First-principles data

rev-vdW-DF2 gives MoO2(NH3)Cl(ad) → MoO2(NH2)Cl(ad) + H(ad) on β-Mo2N(001) (Mo/N-terminated) a dTS(N-H), breaking bond of 1.39 Å, a magnitude of the imaginary frequency at the transition state in the rigid-slab approximation of 1174 1/cm, a net Bader charge of the adsorbate at the transition state of -1.35 e and a zero-point energy contribution to the forward activation barrier of -0.16 eV.